{"compound": "Au-Cu-Sn compound AuCuSn2", "space_group": "Imm2", "system": "(0 1 0) face, film thickness 10.5 Å", "method": "r2SCAN", "density of states within about 0.2 eV of the Fermi energy [states/eV per atom]": 0.481}
{"compound": "cobalt copper gallium arsenide (CoCuGaAs)", "space_group": "Pmn21", "method": "PBEsol", "density of states within about 0.2 eV of the Fermi energy [states/eV per atom]": 0.404}
{"compound": "alpha-WSi2", "system": "(0 0 1) face, film thickness 15.7 Å", "method": "PBE", "density of states within about 0.2 eV of the Fermi energy [states/eV per atom]": 0.377}
{"compound": "Si2CGe", "space_group": "P63mc", "system": "(10-10) face, film thickness 5.9 Å", "method": "PBEsol", "density of states within about 0.2 eV of the Fermi energy [states/eV per atom]": 0.436}
{"compound": "Al2CS", "space_group": "R-3m", "system": "(11-20) surface, 4.8 Å film", "method": "PBE", "density of states within about 0.2 eV of the Fermi energy [states/eV per atom]": 0.257}
{"compound": "V2CN", "space_group": "P4/mmm", "system": "(1 1 0) face, film thickness 6.2 Å", "method": "r2SCAN", "density of states within about 0.2 eV of the Fermi energy [states/eV per atom]": 0.866}
{"compound": "iron nickel oxide (Fe2NiO3)", "system": "slab model of the (001) surface, roughly 13 angstroms thick", "method": "PBE", "density of states within about 0.2 eV of the Fermi energy [states/eV per atom]": 0.765, "spin polarization around the Fermi energy [%]": -88.22, "largest atomic spin magnetic moment [μ_B]": 3.673}
{"compound": "NiGe", "system": "(010) film, about 10 Å thick", "method": "r2SCAN", "density of states within about 0.2 eV of the Fermi energy [states/eV per atom]": 0.393}
{"compound": "ordered Zr0.5Ti0.5Ge", "space_group": "Amm2", "system": "(0 1 0) face, film thickness 7.7 Å", "method": "PBEsol", "density of states within about 0.2 eV of the Fermi energy [states/eV per atom]": 0.798}
{"compound": "LiBC5", "space_group": "Amm2", "system": "(0 1 0) face, film thickness 3.8 Å", "method": "PBEsol+D3", "density of states within about 0.2 eV of the Fermi energy [states/eV per atom]": 0.170}
{"compound": "W", "space_group": "Im-3m", "system": "(111) surface, 4.6 Å film", "method": "LDA", "remark": "doubtful", "density of states within about 0.2 eV of the Fermi energy [states/eV per atom]": 0.599}
{"compound": "palladium nickel silicide (PdNiSi2)", "space_group": "P21/m", "system": "(0 1 0) face, film thickness 10.1 Å", "method": "LDA", "density of states within about 0.2 eV of the Fermi energy [states/eV per atom]": 0.362}
{"compound": "lithium silicide (Li2Si)", "space_group": "R-3m", "system": "(11-20) face, film thickness 4.3 Å", "method": "LDA", "density of states within about 0.2 eV of the Fermi energy [states/eV per atom]": 0.278}
{"compound": "niobium sulfide (NbS2)", "space_group": "I41/amd", "system": "(0 0 1) face, film thickness 4.8 Å", "method": "RPBE", "remark": "doubtful", "density of states within about 0.2 eV of the Fermi energy [states/eV per atom]": 0.412}
{"compound": "1T-TaSe2", "system": "2D slab, 2 ML", "method": "LDA (VWN)", "density of states within about 0.2 eV of the Fermi energy [states/eV per atom]": 0.537}
{"compound": "zirconium nickel arsenide (ZrNi4As2)", "space_group": "P42/mnm", "system": "(0 0 1) face, film thickness 5.6 Å", "method": "LDA", "density of states within about 0.2 eV of the Fermi energy [states/eV per atom]": 0.887}